First-principles data

Compound, Space group, Case, Method, Remark, Surface energy [J m⁻²]
Cr3Rh4, I4/mmm, "(100) face, 6.6 Å film", r2SCAN, "doubtful: the cells may be in different spin or electronic states, so their differences needn't come from the stated change", 2.05
AuSnSbTe3, P2_1/m, "(010) face, 4.3 Å film", vdW-DF2, doubtful: it includes the strain energy of another functional's geometry, 0.12
TaWMo3, Cm, "(010) surface, 4.5 Å film", EAM (force field), -, 2.25
HfZr2N, R-3m, "(11-20) surface, 6.4 Å film", PET-OMat-S (machine-learned potential), -, 1.77